DFT results

When the point defect As$_\text{P}^{×}$ in hexagonal Ca$_3$As$_2$P (space group #189) (36-atom supercell, elemental reference states) is calculated with GGA-PBEsol, the formation energy is 0.1 eV.